We ran TASK on r2SCAN geometries on Zn2SnO4 (P4122) with Hf on 25% of the Sn sites (3.1×10²¹ cm⁻³) (periodic array of neutral dopants, at the undoped r2SCAN lattice, no spin-orbit coupling) (remark: not checked against measurements) and found that its band velocity relative to the undoped band's (corrected for the array's band folding, conduction band, at the level that one electron per dopant would reach) is 1.03, its spectral weight kept by the unfolded band (conduction band, at the level that one electron per dopant would reach) is 89 %, its share of the band on Hf (conduction band, at the level that one electron per dopant would reach) is 1.8 % and its share of the band on the replaced atom before doping (conduction band, at the level that one electron per dopant would reach) is 6.4 %.
We ran LAK on r2SCAN geometries on β-Ga2O3 (C2/m) with Tl on 1.67% of the Ga sites (6.3×10²⁰ cm⁻³) (periodic array of neutral dopants, site beside 6 O, at the undoped r2SCAN lattice, site symmetry m, no spin-orbit coupling) (remark: not checked against measurements; another form is close in energy, and other methods may prefer it) and found that its band velocity relative to the undoped band's (corrected for the array's band folding, conduction band, at the level that one electron per dopant would reach) is 0.93, its spectral weight kept by the unfolded band (conduction band, at the level that one electron per dopant would reach) is 84 %, its share of the band on Tl (conduction band, at the level that one electron per dopant would reach) is 12 % and its share of the band on the replaced atom before doping (conduction band, at the level that one electron per dopant would reach) is 0.9 %.
We ran r²SCAN on MgZnO2 (Pmc21) with Si replacing 12.5% of the Zn atoms, i.e. 2.6×10²¹ Si atoms per cm³ (chemically ordered alloy, supercell of neutral dopants, lattice constants from undoped r2SCAN, m dopant site, SOC not included) (remark: not checked against measurements; the host is distorted throughout the cell) and found that its band velocity relative to the undoped band's (corrected for the array's band folding, conduction band, at the level that one electron per dopant would reach) is 0.77, its spectral weight kept by the unfolded band (conduction band, at the level that one electron per dopant would reach) is 63 %, its share of the band on Si (conduction band, at the level that one electron per dopant would reach) is 2.6 % and its share of the band on the replaced atom before doping (conduction band, at the level that one electron per dopant would reach) is 3.9 %.
We ran LAK on r2SCAN geometries on MgZnO2 (Pmc21) with In replacing 6.25% of the Zn atoms, i.e. 1.3×10²¹ In atoms per cm³ (chemically ordered alloy, periodic neutral impurities, r2SCAN lattice of the undoped host, spin-orbit coupling neglected) (remark: not checked against measurements) and found that its band velocity relative to the undoped band's (corrected for the array's band folding, at the Fermi surface) is 0.97, its spectral weight kept by the unfolded band (at the Fermi surface) is 80 %, its share of the band on In (at the Fermi surface) is 19 % and its share of the band on the replaced atom before doping (at the Fermi surface) is 2.0 %.
When P-4m2 Si3Ge with 7.5×10²⁰ Zn atoms/cm³ occupying 2.08% of the Si positions (long-range-ordered alloy, q = 0 dopant with periodic images, nearest neighbors 2 Si and 2 Ge, r2SCAN lattice of the undoped host, site point group mm2, no SOC) is calculated with r²SCAN (remark: not checked against measurements; another form is close in energy, and other methods may prefer it; the mass is rough, as the band is strongly mixed), the band velocity relative to the undoped band's (corrected for the array's band folding, at the Fermi surface) is 0.89.
When MgZnO2 (Pmc21) with Sn on 3.12% of the Mg sites (6.6×10²⁰ cm⁻³) (ordered alloy, periodic array of neutral dopants, at the undoped r2SCAN lattice, no spin-orbit coupling) is calculated with r²SCAN (remark: not checked against measurements), the band velocity relative to the undoped band's (corrected for the array's band folding, conduction band, at the level that one electron per dopant would reach) is 0.91, the spectral weight kept by the unfolded band (conduction band, at the level that one electron per dopant would reach) is 84 %, the share of the band on Sn (conduction band, at the level that one electron per dopant would reach) is 3.3 % and the share of the band on the replaced atom before doping (conduction band, at the level that one electron per dopant would reach) is 0.3 %.
When C-doped 2H-WS2 (P63/mmc) with 2.08% of S sites substituted (7.7×10²⁰ cm⁻³) (bulk layered compound, periodic impurities in the neutral charge state, lattice vectors from r2SCAN+rVV10 before doping, SOC off) is calculated with HSE06 on r2SCAN+rVV10 geometries (remark: not checked against measurements), the band velocity relative to the undoped band's (corrected for the array's band folding, valence band, at the level that one hole per dopant would reach) is 0.75, the spectral weight kept by the unfolded band (valence band, at the level that one hole per dopant would reach) is 80 %, the share of the band on C (valence band, at the level that one hole per dopant would reach) is 1.9 % and the share of the band on the replaced atom before doping (valence band, at the level that one hole per dopant would reach) is 0.6 %.
When S-doped 2H-MoTe2 (P63/mmc) with 2.08% of Te sites substituted (5.4×10²⁰ cm⁻³) (bulk layered compound, periodic impurities in the neutral charge state, lattice vectors from r2SCAN+rVV10 before doping, SOC off) is calculated with HSE06 on r2SCAN+rVV10 geometries (remark: not checked against measurements), the band velocity relative to the undoped band's (corrected for the array's band folding, conduction band, at the level that one electron per dopant would reach) is 0.98, the spectral weight kept by the unfolded band (conduction band, at the level that one electron per dopant would reach) is 93 %, the share of the band on S (conduction band, at the level that one electron per dopant would reach) is 0.3 % and the share of the band on the replaced atom before doping (conduction band, at the level that one electron per dopant would reach) is 0.5 %.
We ran HSE06 on r2SCAN geometries on anatase TiO2 (I41/amd) with Si at 6.25% of the Ti positions and a dopant density of 1.8 × 10²¹ /cm³ (periodically repeated neutral dopants, lattice constants fixed at the undoped r2SCAN values, no SOC) (remark: not checked against measurements) and found that its band velocity relative to the undoped band's (corrected for the array's band folding, conduction band, at the level that one electron per dopant would reach) is 0.96, its spectral weight kept by the unfolded band (conduction band, at the level that one electron per dopant would reach) is 91 %, its share of the band on Si (conduction band, at the level that one electron per dopant would reach) is 0.0 % and its share of the band on the replaced atom before doping (conduction band, at the level that one electron per dopant would reach) is 6.0 %.
We ran r²SCAN on monoclinic β-Ga2O3 (C2/m) with 1.67% of the Ga atoms replaced by Lu (6.3×10²⁰ cm⁻³) (periodically repeated neutral dopants, site with 6 O neighbors, r2SCAN lattice constants of the pristine host, no SOC) (remark: not checked against measurements) and found that its band velocity relative to the undoped band's (corrected for the array's band folding, conduction band, at the level that one electron per dopant would reach) is 0.99, its spectral weight kept by the unfolded band (conduction band, at the level that one electron per dopant would reach) is 98 %, its share of the band on Lu (conduction band, at the level that one electron per dopant would reach) is 0.4 % and its share of the band on the replaced atom before doping (conduction band, at the level that one electron per dopant would reach) is 0.9 %.
We ran HSE06 on r2SCAN geometries on heavily cadmium-doped AlP (F-43m, 1.5×10²¹ dopant atoms/cm³ on 6.25% of the aluminum sites) (periodically repeated neutral dopants, lattice constants fixed at the undoped r2SCAN values, no SOC) (remark: not checked against measurements; the mass is rough, as the band is strongly mixed) and found that its band velocity relative to the undoped band's (corrected for the array's band folding, at the Fermi surface) is 0.96.
We ran r2SCAN on r2SCAN+rVV10 geometries on γ-InSe (R3m) doped with As on 2% of the Se sites (3.4×10²⁰ cm⁻³) (3D bulk layered phase, charge-neutral ordered dopants, site bonded to 3 In, lower half of its layer along z, undoped r2SCAN+rVV10 cell, 3m dopant site, no spin-orbit) (remark: not checked against measurements; another form is close in energy, and other methods may prefer it) and found that its band velocity relative to the undoped band's (corrected for the array's band folding, at the Fermi surface) is 0.99, its spectral weight kept by the unfolded band (at the Fermi surface) is 72 %, its share of the band on As (at the Fermi surface) is 10 % and its share of the band on the replaced atom before doping (at the Fermi surface) is 1.4 %.
When In2O3:Si (Ia-3, [Si] = 4.8×10²⁰ cm⁻³, 1.56% of In sites) (charge-neutral periodic doping, site bonded to 6 oxygen atoms, cell fixed to the undoped r2SCAN lattice, dopant site symmetry -3, no spin-orbit interaction) is calculated with r²SCAN (remark: not checked against measurements; another form is close in energy, and other methods may prefer it), the band velocity relative to the undoped band's (corrected for the array's band folding, at the Fermi surface) is 1, the spectral weight kept by the unfolded band (at the Fermi surface) is 98 %, the share of the band on Si (at the Fermi surface) is 0.4 % and the share of the band on the replaced atom before doping (at the Fermi surface) is 0.9 %.
We ran LAK on r2SCAN geometries on the monoclinic β polymorph of Ga2O3 (C2/m) with Ga-site V doping (site fraction 8.33%, dopant density 3.2×10²¹/cm³) (periodically repeated neutral dopants, site with 6 O neighbors, r2SCAN lattice constants of the pristine host, no SOC) (remark: not checked against measurements) and found that its band velocity relative to the undoped band's (corrected for the array's band folding, conduction band, at the level that one electron per dopant would reach) is 0.81, its spectral weight kept by the unfolded band (conduction band, at the level that one electron per dopant would reach) is 79 %, its share of the band on V (conduction band, at the level that one electron per dopant would reach) is 14 % and its share of the band on the replaced atom before doping (conduction band, at the level that one electron per dopant would reach) is 4.0 %.
We ran TASK on r2SCAN geometries on P-4m2 InAlP2 with 3.4×10²⁰ Cd atoms/cm³ occupying 3.12% of the Al positions (chemically ordered alloy, periodic neutral impurities, r2SCAN lattice of the undoped host, spin-orbit coupling neglected) (remark: not checked against measurements) and found that its band velocity relative to the undoped band's (corrected for the array's band folding, at the Fermi surface) is 0.94, its spectral weight kept by the unfolded band (at the Fermi surface) is 74 %, its share of the band on Cd (at the Fermi surface) is 3.4 % and its share of the band on the replaced atom before doping (at the Fermi surface) is 0.2 %.
We ran LAK on r2SCAN+rVV10 geometries on Sb-doped 2H-MoS2 (P63/mmc) with 1% of S sites substituted (3.7×10²⁰ cm⁻³) (bulk layered compound, periodic impurities in the neutral charge state, lattice vectors from r2SCAN+rVV10 before doping, SOC off) (remark: not checked against measurements) and found that its band velocity relative to the undoped band's (corrected for the array's band folding, at the Fermi surface) is 0.92, its spectral weight kept by the unfolded band (at the Fermi surface) is 88 %, its share of the band on Sb (at the Fermi surface) is 3.8 % and its share of the band on the replaced atom before doping (at the Fermi surface) is 0.3 %.